HSE06+D3(BJ) predicts that orthorhombic Al5PAs4 (space group Imm2, #44) has a calculated E_g of 2.10 eV. LAK predicts that monoclinic Al4GeO8 (space group C2/m, #12) (remark: doubtful: it includes the strain energy of another functional's geometry) has an E_form of -3.00 eV/atom.